Task: estimate the optPBE-vdW result for the (100) surface of Fr4RbBr5 in Immm (10.2 Å film).
Answer: ionization energy 5.4 eV

Q: What does HISS give for the (110) face of zircon-type EuCrO4 (10.3 Å thick layer)?
A: The ionization energy is 7.2 eV.

Task: estimate the N12 result for the (010) face of In5N2AsSb2 in Cm (6.0 Å thick layer).
Answer: ionization energy 4.5 eV

Task: estimate the HSE12 result for the (100) face of ordered Hf0.5Ti0.5S2 in P21 (5.8 Å thick layer).
Answer: ionization energy 6.0 eV

Q: What does r2SCAN give for the (11-20) face of beryllium cadmium mercury sulfide (BeCdHgS3) in P3m1 (3.9 Å thick layer)?
A: The ionization energy is 6.3 eV.

Task: estimate the r2SCAN result for the (001) face of calcium metagermanate perovskite in Pnma (5.3 Å thick layer).
Answer: ionization energy 5.3 eV

Task: estimate the LDA result for the (010) face of ordered AlP0.8As0.2 in Cm (7.8 Å thick layer).
Answer: ionization energy 5.8 eV

Task: estimate the HSE06 result for the (110) face of Zr-Pt-Al-Bi compound Zr2Pt2AlBi in I-42d (11.2 Å thick layer).
Answer: ionization energy 4.0 eV

Task: estimate the optB88-vdW result for a nanosheet of BiSbSTe2 in Cm (1L nanosheet) (remark: doubtful).
Answer: ionization energy 5.3 eV

Q: What does rSCAN give for the (100) surface of Y2VAsO8 in I-4m2 (7.1 Å film)?
A: The ionization energy is 7.8 eV.

Q: What does HSE06 give for the (010) face of magnesium cadmium zinc selenide (MgCdZnSe3) in Imm2 (6.2 Å thick layer)?
A: The ionization energy is 6.2 eV.

Q: What does HISS give for the (100) face of barium titanate (BaTiO3) in C2/m (12.9 Å thick layer)?
A: The ionization energy is 6.6 eV.

Task: estimate the r2SCAN+D3(BJ) result for the (001) face of barium magnesium oxide (Ba2MgO3) in C2/c (12.5 Å thick layer).
Answer: ionization energy 4.3 eV

Task: estimate the HISS result for the (11-20) face of CsNaPH in P3m1 (10.2 Å thick layer).
Answer: ionization energy 3.3 eV

Task: estimate the PBEsol result for the (11-20) face of lead tin selenide (Pb3Sn2Se5) in R-3m (8.5 Å thick layer).
Answer: ionization energy 4.5 eV

Q: What does HSE06 give for the (001) face of rock-salt lead polonide (13.1 Å thick layer)?
A: The ionization energy is 4.7 eV.